HN(CH$_3$)$_2$ surface species on a NiAl(100) slab with aluminum termination by RPBE//rev-vdW-DF2 (remark: the same calculation in rev-vdW-DF2 missed its lab check) => adsorption energy (negative values indicate binding) -0.72 eV, formation energy referenced to gas-phase CH$_4$, NH$_3$ and H$_2$ 1.47 eV
C$_2$H$_4$ on fluorinated TiO$_2$(101) (anatase) carrying 5.2 terminal F and 5.2 bridging F per square nanometre, adsorbed as the whole molecule, 0.86 per square nanometre by RPBE-D3//r2SCAN+rVV10 (remark: not checked against measurements) => E$_{ads}$ (negative for stable adsorption) -0.23 eV
InMe3 adsorbed on GaN(10-10), with one OH on each top Ga and one H on each top N, coverage 1.01 per nm², intact by RPBE-D3//r2SCAN+rVV10 (remark: not checked against measurements; at best metastable, as a reacted form is lower in r2SCAN+rVV10) => E$_{ads}$ (negative for stable adsorption) -0.76 eV
SiH$_3$Cl adsorbate on delta-Ni$_2$Si(100) indexed with b < a < c, Ni termination, precovered with PF$_3$ at 2.9 nm⁻², in-plane cell area 1.05 nm² by RPBE//rev-vdW-DF2 (remark: the same calculation in rev-vdW-DF2 missed its lab check on clean surfaces; an adsorbed state may be short-lived; it may split as it lands) => adsorption energy (negative values indicate binding) -0.85 eV, change in adsorbate binding energy from the clean surface (positive = weakened, negative = strengthened) 0.22 eV